Calculated properties

ωB97X-D3(BJ) gives the product adduct in the gas-phase ligand-exchange reaction of VOCl3 with AlI3 to give VOCl2I and AlClI2 (in the singlet electronic state) an aluminum–chlorine distance for the bond that the reaction forms of 2.11 Å and a Mayer bond order for the aluminum–chlorine bond established in the course of the reaction of 1.14.
r²SCAN+rVV10//rev-vdW-DF2 gives the reaction HI* → H* + I* on Ru(0001) precovered with 0.6 cymene per nm² (1.59 nm² cell, cymene: p-cymene) (remark: not checked against measurements; an adsorbed state may be short-lived) a ΔE_rxn (species adsorbed separately) of -2.37 eV.
DFT-HSE06 gives Ba_Hf–Li_i in monoclinic hafnium oxide (P21/c) (global-minimum configuration found for each charge state) (remark: it may have changed its form; not checked against measurements) a strain-induced shift in formation energy under +2% in-plane biaxial strain on (001), q = -1, EF = E_VBM of -798 meV.
rev-vdW-DF2 gives atomic chlorine on the Si-terminated (011) surface of PtSi (lattice axes b < a < c), precovered with 4.4 PF3 per nm² (periodic surface cell of 1.58 square nanometres) (remark: the layer has a lower arrangement that the search missed; the search may have missed a lower arrangement of the layer) a q_Bader(ads) of -0.71 e, a work function shift upon adsorption of 0.02 eV and a highest-frequency harmonic mode of the adsorbate of 307 cm⁻¹.
DD-r²SCAN predicts that Sn_Zn in zinc blende ZnSe (net magnetization 1 μB (q = +1), 0 μB (q = 0)) has an offset ΔQ of the potential energy curve minima for charge states +1 and 0 of 3.09 amu^½ Å and a largest atomic displacement between the +1 and 0 charge states of 0.16 Å.
r²SCAN+rVV10 predicts that Se-site-doped 2H-WSe2 (P63/mmc) with an atomic ratio Te/(Se + Te) of 2.08% (6.7×10²⁰ cm⁻³) (layered bulk, q = 0 dopants in a periodic supercell, cell fixed at the host r2SCAN+rVV10 lattice, dopant site 3m) (remark: not checked against measurements) has a mean Te nearest-neighbour bond length of 2.702 Å, a magnitude of the Te off-centring from the lattice site of 0.21 Å and a mean radius R1 of the replaced atom's first coordination shell in the dopant-free host of 2.533 Å.
a mean-field microkinetic model on RPBE//rev-vdW-DF2 (worse than guessing on published processes) gives thermal ALD of W on W(110) from WOCl4, then CH3CH(CH3)OH (doses: 10 Pa for 2 s then 100 Pa for 10 s, with 5 s purges) (remark: this model missed its lab check; no growth of W; that may be false, as this functional puts deposition too far uphill) a net W growth per cycle at 100 °C of 0.00 atoms/nm², a net W growth per cycle at 200 °C of 0.00 atoms/nm² and a net W growth per cycle at 300 °C of 0.00 atoms/nm².
B3LYP-D4/C-PCM predicts that Si-Si bond cleavage in SiHF2-SiH3 (a cluster model of silicon) by NH2O⁻ in aqueous solution (3 added explicit waters, c(etchant) = 1 mol/L, along the associative path) (remark: this method missed its lab check) has a free energy rise between the two structures that determine the ωB97M-V barrier (25 °C) of 54.7 kJ mol⁻¹.
rev-vdW-DF2 predicts that CH3NC(CH3)N adsorbed on Ni/Si-terminated NiSi(010) (axes b < a < c) (remark: this method missed its lab check) has a formation energy w.r.t. CH4(g) + NH3(g) + H2(g) of 1.93 eV.
DFT-r2SCAN gives Cl at the Au Σ11 (113) symmetric tilt GB with [1-10] tilt axis (fcc) (areal solute density 1/0.71 nm⁻²) (remark: only its sign was checked against measurements) a Rice-Wang strengthening energy per solute atom (positive = strengthening, negative = embrittling), solute in its most stable site on either fracture surface of -2.22 eV and a change in the Griffith work of interfacial separation due to the solute (most stable site on either fracture surface) of -0.50 J/m^2.
CCSD(T)//ωB97X-D3(BJ) gives Br atom loss from gaseous WClBr4 to form WClBr3 (remark: not checked against measurements; some of this molecule's thresholds have a large triples correction) a 0 K bond dissociation energy of 2.02 eV.
r²SCAN+rVV10//rev-vdW-DF2 gives Sc(Me-amd)Cp2 adsorbed on Al/Sc-terminated Al3Sc(111) precovered with 2.0 (Cp) per nm² (2.03 nm² cell, Me-amd: N,N'-dimethylacetamidinate) (remark: the same calculation in rev-vdW-DF2 missed its lab check on clean surfaces) an adsorption energy, with more negative values meaning stronger binding of -1.05 eV and a coverage-induced change in adsorption energy from the clean surface (positive if weaker) of 0.25 eV.
r²SCAN ΔSCF on r²SCAN+rVV10 geometries predicts that a C atom (in C11H19O2; bonded to O and 2 C; one of 2 alike) of reacted 2,2,6,6-tetramethyl-3,5-heptanedione (enol) (split into C11H19O2 (on Mo) and H (on O)) on p(2×1)-O/Mo(110) (0.5 ML, threefold hollow) (at a coverage of 0.55/nm²) (remark: not checked against measurements; other products may be lower) has a core-level C 1s binding-energy shift (relative to C bonded to O and 2 C in gaseous Hthd, a mean over 2 such atoms, after adding the adsorbate-free surface's work function) of -1.63 eV, an initial-state part of the C 1s shift (relative to C bonded to O and 2 C in gaseous Hthd, a mean over 2 such atoms, after adding the adsorbate-free surface's work function) of 1.83 eV and a final-state (screening) part of the C 1s shift (relative to C bonded to O and 2 C in gaseous Hthd, a mean over 2 such atoms, after adding the adsorbate-free surface's work function) of -3.46 eV.
PBE0-D3(BJ)//ωB97X-D3(BJ) gives the reactant complex of the gas-phase silylation IrCl3 + SiHCl3 → Ir(SiCl3)Cl2 + HCl (triplet) (remark: not checked against measurements; strong spin-orbit coupling is left out) an enthalpy minus the summed enthalpies of the isolated reactants, all at 298 K of -105.2 kJ mol⁻¹.
DFT-HSE06 predicts that Te_P–v_Ga in cubic gallium phosphide (global-minimum configuration found for each charge state) (remark: the spin is unsure; not checked against measurements) has a formation energy change ΔE_form of the defect in charge state 0 for a -1.5% hydrostatic change in cell volume of 24 meV, a formation energy change ΔE_form of the defect in charge state 0 for a +1.5% hydrostatic change in cell volume of -41 meV, an E_f(ε) − E_f(0) for charge state q = 0, biaxial strain ε = +2% in the (001) plane, most favorable orientation of -145 meV, a formation enthalpy change of the defect in charge state 0 with uniaxial loading along [110] to -1% strain, preferred orientation of -11 meV and a formation enthalpy change of the defect in charge state 0 with uniaxial loading along [110] to +1% strain, preferred orientation of -43 meV.
DFT-r2SCAN predicts that an O atom (bonded to 2 Ga and 1 Zn; 3.61 Å from the defect) at an O vacancy with one H 2.3 Å away (charge -1; as H on metal; the missing O was bonded to 2 Ga and 1 Zn; the metals nearest to the vacant site are Zn at 1.2 Å, Ga at 1.7 Å, Ga at 2.5 Å, Ga at 3.0 Å and Ga at 3.1 Å) in a-GaZnO (Ga:Zn = 2:1) (remark: such values missed their lab check; a learned potential made the glass; metals trap two of the electrons) has an electric quadrupole coupling constant C_Q of the O-17 nucleus of 5.11 MHz and an electric field gradient asymmetry parameter of 0.85.
rev-vdW-DF2 predicts that Al(CH3)2Cl* → Al(CH3)Cl* + CH3* on F-precovered (11.9 nm⁻²) Al/Rh-terminated RhAl(110) (periodic surface cell of 1.01 square nanometres) (remark: this method missed its lab check on clean surfaces' barriers; the surface itself rearranges; the layer rearranges into a higher form than its reference, and a lower one may exist; an adsorbed state may be short-lived; it may split as it lands; the layer has a lower arrangement that the search missed; the saddle has no imaginary mode on a rigid slab; may include a further rebuilding of the surface) has an activation energy (Ea) relative to the adsorbed reactant state of 0.00 eV.
ωB97M-V//r²SCAN+rVV10 gives TaCl5 adsorbed on hydroxylated wurtzite ZnO(10-10), with 3.0 terminal OH, 3.0 bridging OH and 3.0 H2O per nm² (coverage 0.75 per nm², intact) (remark: not checked against measurements; a bond of the surface opens) an Ead (negative values indicate attraction to the surface) of -2.77 eV.
DFT-HSE06 predicts that Si-site vanadium in beta-silicon nitride (net charge -1, S = 1 spin state, roughly Cs-symmetric) has an integrated spin density summed over all N sites of 0.13 electrons, an integrated spin density summed over all Si sites of 0.06 electrons and an integrated spin density summed over all V sites of 1.81 electrons.
HSE06 on r²SCAN geometries gives a Zn atom (bonded to 4 O; 3.67 Å from the defect) at interstitial H (charge -1; as a hydroxyl; nearest metals Ga at 2.4 Å, Ga at 2.6 Å, Zn at 2.7 Å, Ga at 3.0 Å and Ga at 3.2 Å) in amorphous Ga-Zn oxide (Ga:Zn = 5:1) (remark: such values missed their lab check; a learned potential made the glass; metals trap two of the electrons; includes a lasting rearrangement of the glass) a zinc-67 quadrupolar coupling C_Q of 12.4 MHz.
ωB97M-V//r²SCAN+rVV10 predicts that the reaction Ge-H* + AlMe3 → Ge-AlMe2* + CH4 (ligand exchange on a hydrogen-ended surface) on Ge(111) terminated by one H atom per outermost Ge atom (1.25 nm² simulation cell) (remark: not checked against measurements) has a pre-reaction adsorption energy, negative when bound of -0.47 eV, a ΔE_rxn from the separated reactants to the separated products of -0.87 eV, an energy of reaction from isolated reactants to adsorbed products, before any product desorbs of -1.08 eV and an energy required to desorb the gaseous product of 0.21 eV.
DFT-r2SCAN gives a Zn atom (bonded to 4 O; 3.51 Å from the defect) at interstitial H (charge -1; as H on metal; nearest metals Zn at 1.7 Å, Zn at 1.8 Å, In at 3.0 Å, Ga at 3.0 Å and In at 3.2 Å) in non-crystalline In–Ga–Zn oxide with [In]:[Ga]:[Zn] = 2:1:2 (remark: such values missed their lab check; a learned potential made the glass; usually not the lowest form at this charge; the sign means little, as η is near 1) a zinc-67 quadrupolar coupling C_Q of -19.9 MHz and an electric field gradient asymmetry parameter of 0.90.
r²SCAN on HSE06 geometries predicts that Ir_Ti in tetragonal strontium titanate (q = +1, S = 1, approximate C1 symmetry) (remark: some of the distortion may be the host's own) has an integrated spin density summed over all Ir sites of 1.08 electrons, an integrated spin density summed over all O sites of 0.90 electrons, an integrated spin density summed over all Sr sites of 0.01 electrons and an integrated spin density summed over all Ti sites of 0.01 electrons.
r²SCAN on r²SCAN+rVV10 geometries gives an N atom (in C6H18N3Zr; bonded to 2 C and Zr, and to Si of the surface) of reacted Zr(NMe2)4 (split into C6H18FN3Zr (with F from the slab, on O and Si) and C2H6N (on Si)) on (101) facet of SiO2 in the α-cristobalite phase capped with 4.9 F per nm² (at a coverage of 0.61/nm²) (remark: other products may be lower) a ground-state Bader charge of N of -1.42 e, a q_Bader(N) with the core hole (hole charge included) of -1.28 e and a change in adsorbate Bader electron population from the ground state to the core-hole state (overestimates electron transfer) of 0.18.
ωB97X-D3(BJ) predicts that the ligand-exchange pathway from Al(CH3)2Cl + TiCl4 to Al(CH3)Cl2 + Ti(CH3)Cl3 in the gas phase has a newly formed Al–Cl bond distance in product 1 of 2.09 Å, an Al–Cl Mayer bond order in the first product (new bond) of 1.21, a Hirshfeld atomic charge of aluminum in product 1 of 0.56 e, a newly formed Ti–C bond distance in product 2 of 2.01 Å, a Mayer bond order of the new Ti-C bond in the second product of 1.20 and a q(Ti) (Hirshfeld, second product) of 0.45 e.
DFT-HSE06 gives Al_Si–O_C in 4H-silicon carbide (4H polytype, charge 0, spin 1/2, on the hexagonal site of C and the quasi-cubic site of Si, about C1 symmetry, nucleus: Si with 4 C at 1.87 to 1.89 Å, 2.9 Å from the atom with the most spin, the 2nd highest in isotropic coupling's size of 3 such) a net unpaired spin inside the atomic Voronoi polyhedron of 0.028 electrons, a spin-up minus spin-down s occupation in the atom's PAW sphere of 0.003 electrons, a p-orbital spin population in the atom's PAW sphere of 0.004 electrons and a Nd↑ − Nd↓ in the atom's PAW sphere of 0.006 electrons.
all-electron r²SCAN ΔSCF on r²SCAN+rVV10 geometries predicts that a Cr atom (bonded to 2 O and 2 Cl) of gaseous dichlorodioxochromium (CrO2Cl2) (isolated-molecule calculation) (remark: less sure for a transition metal in a compound) has a Cr 2p3/2 binding energy shift relative to Cr bonded to 6 C in gas-phase Cr(CO)6 of 5.12 eV.
HISS gives a dangling bond on a Si atom back-bonded to three Si, near the interface between SiO2 and Si-strained Si0.75Ge0.25(001) (0.8 Å into the Si0.75Ge0.25 from interface 2, total charge 0, reaction: Si-H + NH3 → Si-NH2 + H2) (remark: one path at one site in one model; not checked against measurements) a forward activation energy of 1.16 eV, a reverse energy barrier of 1.05 eV and an energy difference between final and initial states, E_f − Ei of 0.10 eV.
PBEsol ΔSCF on r²SCAN+rVV10 geometries gives a surface F atom (bonded to Al; accepting an H bond from N; 0.1 Å below the adsorbate-free surface's top heavy atom; F-Al 1.68 Å) beside intact adsorbed NH3 on AlN(0001) surface with three F atoms per four surface Al atoms (at a coverage of 1.00/nm²) (remark: its lab check passed, but had no case like this; the slab has an unscreened polarization field; the slab's own field lowers the top's lines by roughly 0.55 eV against the substrate's; a bond of the surface opens) an EB(F 1s) (adsorbate-free surface E_vac = 0, calibrated to one experimental line) of 690.95 eV.
RPBE at r²SCAN's lattice gives C on As's site next to interstitial H in zinc-blende AlAs (F-43m) (charge 0, C3v symmetry, local vibrational mode: the 2nd highest of 9, 2-fold degenerate) an ω_harm (64-site cell, 1 k-point) of 692 cm⁻¹.
r²SCAN+rVV10 gives the reaction Si-O + HBr → Si-Br + H-O of one molecule with one Si-O bond in borophosphosilicate glass with three B and two P to 14 Si (modelled as Si28B6P4O75) (at one 1.6 Å bond picked for a low product, with the attacked Si bonded to 4 O, and the leaving O to 1 B and 1 Si at an angle of 140° to the bond) (remark: not checked against measurements; the glass is a bond-switching model) an E(pre-reaction complex) − E(empty glass) − E(free molecule) of -0.31 eV.
RPBE on r²SCAN geometries gives K diffusing by the vacancy mechanism in hexagonal palladium silicide (P-62m) (at a Pd lattice site with a paired Pd vacancy, rich limits bounded by the pure elements or by spontaneously forming vacancies, no competing compounds included) (remark: the same calculation in r2SCAN missed its lab check; diffusion in real samples may be far faster) a diffusion activation energy at the equilibrium vacancy concentration under Pd-rich conditions of 2.13 eV and a diffusion activation energy at the equilibrium vacancy concentration under Si-rich conditions of 1.13 eV.